Simulation summary

DFT-HSE06 gives Na substituting for Mn (next to 4 Co and 4 Mn) in Mn2CoAl (F-43m) (1 in 16) (remark: doubtful: the moment doesn't fit the electron count, so bands are partly filled on this k-mesh) a calculated E_LUMO − E_HOMO of 0.000 eV, a total spin magnetic moment of the cell of 62.25 Bohr magnetons and a largest atomic spin magnetic moment of 3.798 Bohr magnetons.
MACE-MPA-0 (machine-learned potential) gives cubic SrCaSi (F-43m) a formation enthalpy of -0.38 eV/atom.